DFT results

With HSE06, we obtain for CuFeF6 (R-3) a total magnetic moment per atom of 0.38 Bohr magnetons per atom.
Calculations on Na2Sr2NCl3 (R-3m, #166) with r2SCAN yield an E_f of -1.89 eV per atom.